crystal & symmetry & case & theory & remark & substitutional energy [eV] \\
\hline
Y4GeBiSe2 & P2/m & P-on-Bi substitution (P(Bi)), site fraction 1/4 & r2SCAN & - & -1.97 \\
Cr2GaC MAX phase & P63/mmc & Ni-on-Ga substitution (Ni(Ga)), site fraction 1/8 & PBEsol & - & 0.64 \\
Cu3AsS4 & I-42m & Ir substituting for As, 1 in 4 & HSE06 & doubtful: it includes the strain energy of another functional's geometry & 0.67 \\
Ca3PdAl3Ge2 & P31m & Si substituting for Ge, 1 in 6 & PBEsol & - & 0.32 \\
TiSn3S8 & P-3m1 & N-on-S substitution (N(S)) (site 3 of 4), site fraction 1/24 & PET-OMat-S (machine-learned potential) & doubtful: it includes the strain energy of another functional's geometry & 2.58 \\
hexagonal GeSb4Te7 & P-3m1 & Na substituting for Sb (site 2 of 2), 1 in 16 & rVV10 & doubtful & -0.63 \\
Al6PAs5 & C222 & Sn substituting for As (site 1 of 3), 1 in 10 & r2SCAN & - & 2.78 \\
Zr3Ta2AlC2 & P3m1 & Cd-on-Al substitution (Cd(Al)), site fraction 1/4 & PET-MAD-S 1.6 (machine-learned potential) & - & 1.03 \\